Calculated properties

r²SCAN+SOC run on Au2CaSiS4 (Pmn21) (remark: doubtful: it includes the strain energy of another functional's geometry) finished: formation energy from the elements = -0.83 eV per atom
PET-OMAD-S (machine-learned potential) run on PbCdPAs (I2₁2₁2₁) finished: formation energy from the elements = 0.12 eV per atom